DFT results

Formula & Symmetry & Case & Method & Remark & Net spin moment of the cell [μB] & Largest spin moment on one atom [μB] \\
\hline
rhombohedral ordered Cd$_{0.5}$Zn$_{0.5}$Te & R3m & manganese-on-zinc substitution, 25% Mn & DFT-PBEsol & - & 5 & 4.382 \\
orthorhombic PbAl$_2$S$_4$ & Cccm & neutral fluorine at an interstitial site, 28-atom cell & DFT-PBE & doubtful: the moment doesn't fit the electron count, so bands are partly filled on this k-mesh & 0.778 & 0.180 \\